First-principles data

Calculations on the tantalum vanadium oxide TaVO₅ in P4/n with r²SCAN+U+rVV10 yield a formation energy of -2.7 eV/atom.
Calculations on the lanthanum magnesium tungsten oxide La₄Mg₃W₃O₁₈ in P-3 with HSE06 yield a formation energy of -2.9 eV/atom.